With PET-OMat-S (machine-learned potential), we obtain for CoPt3 [C2/m] a G_VRH of 78.37 GPa, a VRH Young's modulus of 209.5 GPa, a Poisson's ratio νH in the Hill approximation of 0.337, a longitudinal sound velocity vl (polycrystalline) of 4.175 km s⁻¹, a transverse elastic wave velocity in the polycrystal of 2.072 km s⁻¹ and a Debye temperature ΘD from the average sound velocity of 282.9 K.

Calculations on ZnN2F2 [C2/m] with rVV10 yield a G_VRH of 6.97 GPa, a VRH Young's modulus of 19.26 GPa and a Poisson's ratio νH in the Hill approximation of 0.382.